{"formula": "dissociative electron attachment to gas-phase GeHI2 yielding I⁻ and GeHI", "xc": "PBE0-D3(BJ)//ωB97X-D3(BJ)", "remark": "not checked against measurements", "0 K thermochemical threshold energy [eV]": -1.38}
{"formula": "amorphous WO3 with 4.1 OH per nm² (a model of tungsten's native oxide)", "case": "reaction O-H* + Ru(tmm)(CO)3 → O-Ru(CO)3(tmm·H)* (Ru(tmm)(CO)3 = tricarbonyl(trimethylenemethane)ruthenium) at a full inhibitor layer of trimethoxy(propyl)silane (bound by Si(nPr)(OMe)3 + H* → SiC5H13O2* + CH4O; 2.0 per nm²), less one molecule per cell,, 1.46 nm² cell", "xc": "optB88-vdW//r²SCAN+rVV10", "remark": "not checked against measurements; one patch of a glass that a learned potential made", "reaction energy to the adsorbed products, relative to the separated reactants [eV]": -0.77}
{"formula": "diamond cubic Si", "case": "Cd at an interstitial site, spin state with total moment 1 μB for defect charge +1 and 0 μB for defect charge 0, metastable form of the defect at charge +1", "xc": "r²SCAN", "remark": "one charge is never the lowest (negative U); one charge would lose its carrier to a band; this method missed its lab check", "charge-state transition level (+/0) referenced to the VBM [eV]": -0.13, "charge-state transition level (+/0) under the CBM [eV]": 0.91}
{"formula": "α-cristobalite SiO2(101) with 4.9 single silanols per nm²", "case": "C atom (in C4H10Al; bonded to 2 H, C and Al; C-C 1.54 Å, C-Al 1.96 Å) of the adsorbed product of the step O-H* + AlEt3 → O-AlEt2* + C2H6, coverage 0.61 per nm²", "xc": "r²SCAN ΔSCF on r²SCAN+rVV10 geometries", "remark": "its lab check passed, but had no case like this; the product may have lower forms", "C 1s core-electron binding energy (CEBE) from the adsorbate-free substrate's vacuum level on a scale anchored to one measured line [eV]": 288.60}
{"formula": "NiSi2-on-NiSi2(111) thermal ALD (Si-terminated starting surface, Ni(CO)4 pulse then Si3H8 pulse)", "case": "doses: 10 Pa for 2 s then 100 Pa for 10 s, with 5 s purges", "xc": "a mean-field microkinetic model on RPBE//rev-vdW-DF2 (worse than guessing on published processes)", "remark": "this model missed its lab check; growth from the precursor alone may be false; the model has no sink for the precursor's carbon, so any that stays limits growth; no growth of NiSi2; that may be false, as this functional puts deposition too far uphill", "net per-cycle Ni growth at 400 °C [atoms/nm²]": 0.00, "net per-cycle Si growth at 400 °C [atoms/nm²]": 0.00}
{"formula": "half-Heusler MgNiSb", "sg": "F-43m", "case": "averaged over orientations, single crystal with fully diffuse surfaces", "xc": "RPBE + a Boltzmann size-effect model", "remark": "not checked against measurements; its bulk resistivity comes from a calculation that missed its lab check", "thin-film resistivity at 295 K and 5 nm thickness [μΩ-cm]": 20.1, "thin-film resistivity at 295 K and 10 nm thickness [μΩ-cm]": 15.1, "thin-film resistivity at 295 K and 20 nm thickness [μΩ-cm]": 12.4, "thin-film resistivity at 295 K and 50 nm thickness [μΩ-cm]": 10.8}
{"formula": "the reaction Ru(EtCp)(dmpd)* → Ru(CH3C(CH)CHC(CH2)CH3)(EtCp)* + H* on Ru(0001) precovered with 10.1 H per nm²", "case": "1.59 nm² cell, dmpd: 2,4-dimethylpentadienyl", "xc": "harmonic transition-state theory on rev-vdW-DF2", "remark": "this method missed its lab check on clean surfaces' barriers; the search may have missed a lower arrangement of the layer; may be too fast, as any rise to the separated fragments isn't counted", "log₁₀ of the forward rate constant k_f (s⁻¹) at 200 °C": 8.3, "log₁₀ of the forward rate constant k_f (s⁻¹) at 300 °C": 9.2, "log₁₀ of the forward rate constant k_f (s⁻¹) at 400 °C": 9.7}
{"formula": "L12 YPd3", "sg": "Pm-3m", "case": "r2SCAN structure", "xc": "LAK + Boltzmann transport with a constant mean free path", "remark": "not checked against measurements", "Δρ_⊥/ρ_0 (orbital, averaged over three axes, Bλ = 100 T·nm) [%]": 0.20, "Δρ_⊥/ρ_0 (orbital, averaged over three axes, Bλ = 1000 T·nm) [%]": 14, "longitudinal orbital MR ratio [ρ(B) − ρ(0)]/ρ(0) at Bℓ = 100 T nm, three-axis mean [%]": 0.18, "longitudinal orbital MR ratio [ρ(B) − ρ(0)]/ρ(0) at Bℓ = 1000 T nm, three-axis mean [%]": 10}
{"formula": "amorphous InGaZnO4", "case": "O atom (neighbours Zn at 1.98 Å (which has 5 O), In at 2.04 Å (5 O), In at 2.14 Å (5 O)), defect-free, quenched sample 1, 1 eV broadening, energy scale calibrated to ZnO's measured peak", "xc": "r²SCAN with a full core hole", "remark": "not checked against measurements; a learned potential made the glass", "maximum cross-section σ_max of the 1st of 2 O K-edge absorption peaks [Mb]": 0.63, "X-ray absorption cross-section σ at the 2nd of 2 O K-edge peaks [Mb]": 1.04}
{"formula": "cubic Al3Sc", "sg": "Pm-3m, #221", "case": "substitutional Mg solute on the Sc site at a coherent (111) twin boundary, mirror-type twin boundary", "xc": "RPBE on rescaled r²SCAN geometries (VASP)", "remark": "not checked against measurements", "E_seg at the site nearest the fault plane, negative for binding [eV]": -0.098}
{"formula": "surface-hydroxylated m-HfO2(-111) (2.3 OH_t and 2.3 OH_br per nm²)", "case": "C atom (in C5MoO5; bonded to O and Mo; C-O 1.14 Å, C-Mo 2.08 Å; one of 4 alike) of the adsorbed product of the step Mo(CO)6 → Mo(CO)5* + CO, adsorbed at a surface density of 0.76 × 10¹⁴ per cm²", "xc": "r²SCAN ΔSCF on r²SCAN+rVV10 geometries", "remark": "not checked against measurements; the product may have lower forms", "core-level C 1s binding-energy shift (relative to C bonded to O and Mo in gaseous hexacarbonylmolybdenum) [eV]": -1.22, "initial-state part of the C 1s shift (relative to C bonded to O and Mo in gaseous hexacarbonylmolybdenum) [eV]": -0.17, "final-state (screening) part of the C 1s shift (relative to C bonded to O and Mo in gaseous hexacarbonylmolybdenum) [eV]": -1.05}
{"formula": "a-In-Zn-O (cation ratio In:Zn = 1:3)", "case": "O atom (bonded to 2 In and 2 Zn; 2.85 Å from the defect) at an O vacancy (charge 0; the missing O was bonded to 4 Zn; nearest metals Zn at 1.5 Å, Zn at 1.9 Å, Zn at 2.2 Å, Zn at 2.3 Å and Zn at 3.3 Å)", "xc": "r²SCAN", "remark": "such values missed their lab check; a learned potential made the glass; includes a lasting rearrangement of the glass", "C_Q(¹⁷O) [MHz]": -2.41, "asymmetry η_Q of the quadrupole coupling tensor": 0.35}